| formula | symmetry | case | functional | remark | result |
|---|---|---|---|---|---|
| ordered Ga₀.₅Al₀.₅Sb | P-4m2, #115 | substitutional Ru on the Al site (Ru_Al), alloy with an ordered atomic arrangement | r2SCAN+rVV10 | - | minimum Ru–Sb interatomic distance in charge state +1 2.54 Å; ruthenium displacement from the lattice site in the +1 charge state 0.07 Å; minimum Ru–Sb interatomic distance in charge state 0 2.55 Å; ruthenium displacement from the lattice site in the 0 charge state 0.07 Å |
| F at a regular Si–Si bond near the interface of SiO₂ on relaxed (unstrained) Si₀.₅Ge₀.₅(001) | - | distance from interface 2 into the Si₀.₅Ge₀.₅: 0.7 Å | r²SCAN | one site in one model; not checked against measurements | energy required to remove the F atom to a free neutral atom at fixed defect charge 0 3.81 eV; energy cost of removing the bound F as a free atom with the Fermi energy at the valence band edge E_v of Si₀.₅Ge₀.₅ 3.99 eV |
| (0001)-oriented β-Si₃N₄ with surface concentrations of 6.0 × 10¹⁴ OH/cm² and 6.0 × 10¹⁴ NH/cm² | - | C atom (in C12H33HfN4; bonded to 3 H and N; C-N 1.45 Å; one of 3 alike) of reacted Hf(NEtMe)4 (turned into C12H33HfN4 (with H from the slab, on O)), surface coverage 0.67 nm⁻² | PBEsol ΔSCF on r2SCAN+rVV10 geometries | its lab check passed, but had no case like this; the surface is metastable, as it has a lower form; other products may be lower | BE(C 1s) relative to E_vac of the surface prior to adsorption (single-line experimental calibration) 290.88 eV |
| Al₃Hf | I4/mmm, #139 | N–vacancy defect pair (Nᵢ–V_Hf), tetragonal D0_22-ordered, space group I4/mmm (No. 139) | PBEsol + defect scattering theory | not checked against measurements | isotropic average of the dilute-limit defect resistivity per at.% 35.5 μΩ cm per at.% |
| ordered In₀.₅Al₀.₅P | P-4m2, #115 | substitutional Ta on the In site (Ta_In) | DD-RSH-CAM | - | minimum Ta–P interatomic distance in charge state -1 2.45 Å; tantalum displacement from the lattice site in the -1 charge state 0.02 Å |
| Zr_Mo in MoSi₂(110) (tetragonal, Mo/Si termination, site depth 2.3 Å) | - | - | rev-vdW-DF2 | - | height of Zr relative to the top atomic plane of the clean surface -2.16 Å; Zr offset from the lattice site 0.15 Å; Zr–Si nearest-neighbour distance 2.67 Å; Zr–Mo nearest-neighbour distance 3.08 Å; Bader charge of the zirconium atom 1.16 e; maximum displacement of the host atoms 0.26 Å |
| amorphous gallium-zinc oxide (2:1 Ga:Zn) | - | O atom (bonded to 2 Ga and 1 Zn; 2.90 Å from the defect) at an O vacancy with one H 2.8 Å away (charge -1; as H on metal; the missing O was bonded to 2 Ga and 1 Zn; the metals nearest to the vacant site are Ga at 1.5 Å, Ga at 1.5 Å, Zn at 2.6 Å, Ga at 3.5 Å and Zn at 3.5 Å) | LAK on r2SCAN geometries | such values missed their lab check; a learned potential made the glass; metals trap two of the electrons | oxygen-17 quadrupolar coupling C_Q 4.84 MHz |
| a Ga dangling bond (backed by three As) near the interface of Al2O3 on In0.5Ga0.5As(110) | - | 1.2 Å into the In0.5Ga0.5As from interface 1, the upper (110) face of In0.5Ga0.5As against Al2O3, total charge -1, reaction: Ga-H + H in a bond of the channel → bare Ga + H2 | r2SCAN + harmonic transition-state theory | one path at one site in one model; the bonds that change differ from those named; only H's modes are counted; no tunnelling; not checked against measurements | factor by which the forward reaction is faster with hydrogen than with deuterium at 125 °C 2.1; factor by which the forward reaction is faster with hydrogen than with deuterium at 400 °C 1.7; reverse H/D kinetic isotope effect at 125 °C 4.2; reverse H/D kinetic isotope effect at 400 °C 2.7 |
| O/Mo(110) (2×1), 0.5 ML in threefold hollow sites | - | band of the Mo-N stretch of NH2 bonded to Mo and N (mixed with the skeletal bend at NH bonded to two Mo and N; one mode per cell) at the reacting site after the step N2H4 → NHNH2* + H* (N2H4 dissociates at a bond to H), 1.1 nm² per periodic cell | rev-vdW-DF2 | such values missed their lab check in r2SCAN+rVV10; the product may have lower forms | harmonic frequency 400 cm^-1 |
| ZrSiO4 | I41/amd | Ta on Si's site | r²SCAN | - | QTAIM charge of the Ta atom with the defect in the +1 charge state 2.85 e; QTAIM charge of the Ta atom with the defect in the 0 charge state 2.45 e; QTAIM charge of the Ta atom with the defect in the -2 charge state 1.99 e; QTAIM charge of the Ta atom with the defect in the -3 charge state 1.78 e |
| HfO₂ | Pca2₁, #29 | substitutional Mg on the Hf site (Mg_Hf), charge -1, spin 1/2, about C1 symmetry, nucleus: O with 2 Hf at 1.99 to 2.07 Å and 1 Mg at 2.15 Å, 2.67 Å from the atom with the most spin | r2SCAN on HSE06 geometries | this charge is never the stable one; the electron may be partly the host's own | electric quadrupole interaction constant eQV_zz/h of O-17 -0.82 MHz; local spin population from Voronoi analysis 0.059 electrons |
| Cl-covered Ge(001)-2×1 | - | reaction AsH3(g) + Cl* → AsH2* + HCl(g) (exchange with a surface group; the two bonds swap partners) at a surface Sn atom next to Ge, 2.56 nm² cell | RPBE//r2SCAN+rVV10 | not checked against measurements | pre-reaction adsorption energy, negative when bound 0.39 eV; ΔE_rxn from the separated reactants to the separated products -0.01 eV; energy of the adsorbed products relative to the separated reactants, before desorption 0.64 eV; energy needed to release the adsorbed product into the gas phase -0.66 eV |